Computed values

According to r2SCAN+rVV10//rev-vdW-DF2, the splitting of adsorbed MoCl into molybdenum and chlorine adatoms on the (110) face of molybdenum already covered with 14.3 silicon atoms per square nanometer (supercell area of 1.12 nm²) (remark: the same calculation in rev-vdW-DF2 missed its lab check on clean surfaces' barriers; the surface itself rearranges; the barrier may be too high, as the path starts above the reactants' lowest state) has an activation barrier relative to the adsorbed reactant of 0.53 eV and a reverse activation barrier from the separately adsorbed products of 0.44 eV.